Calculated properties

| Formula | Space group | System | Functional | Remark | Result |
|---|---|---|---|---|---|
| cubic Ag$_{12}$In$_3$Bi | Im$\bar{3}$m | -2.4% strain applied along the [001] axis | MS1 | doubtful: the k-mesh, or the interpolation on it, may be too coarse | DOS near E$_F$ (about ±0.4 eV) 0.298 states/eV per atom |
| monoclinic Si$_2$CGe | Cm | +1.5% biaxial strain in (001), no Poisson relaxation | r2SCAN | - | DOS near E$_F$ (about ±0.4 eV) 0.073 states/eV per atom; average in-plane stress (σ$_{xx}$ + σ$_{yy}$)/2 (tensile > 0) 4.149 GPa |
| orthorhombic Fe$_4$CoCu$_3$B$_4$ | Amm2 | - | PBEsol | - | DOS near E$_F$ (about ±0.4 eV) 0.573 states/eV per atom; spin polarization P close to the Fermi level -27.72 %; largest local spin magnetic moment μ$_{spin}$ 1.934 Bohr magnetons |
| rhombohedral MnRu$_2$Zn | R$\bar{3}$m | - | PBEsol | - | DOS near E$_F$ (about ±0.4 eV) 1.017 states/eV per atom; largest local spin magnetic moment μ$_{spin}$ 2.424 Bohr magnetons |
| AgSbH6 | I4/mmm | - | SOGGA | - | DOS near E$_F$ (about ±0.4 eV) 0.127 states/eV per atom |
| hexagonal Ti$_2$PtAl$_3$ | P6$_3$/mmc | under biaxial strain of +1% in the (0001) plane | PBEsol+SOC | - | DOS near E$_F$ (about ±0.4 eV) 0.963 states/eV per atom; largest local spin magnetic moment μ$_{spin}$ 0.172 Bohr magnetons; max. abs. orbital moment on a single atom 0.006 Bohr magnetons |
| HfZrGa2 | C2 | -1.5% biaxial strain in the (100) plane | PBEsol | - | DOS near E$_F$ (about ±0.4 eV) 0.594 states/eV per atom; elastic strain energy 7.836 meV/atom; average in-plane stress (σ$_{xx}$ + σ$_{yy}$)/2 (tensile > 0) -4.320 GPa |
| Cu5RuAl6 | Cmmm | - | r2SCAN | - | DOS near E$_F$ (about ±0.4 eV) 0.235 states/eV per atom; polycrystalline shear modulus in the Voigt-Reuss-Hill approximation 66.48 GPa; VRH Young's modulus 173.7 GPa; Poisson's ratio (Hill) 0.307; longitudinal acoustic velocity (polycrystalline average) 6.200 km s⁻¹; speed of sound (shear waves, polycrystal) 3.273 km s⁻¹ |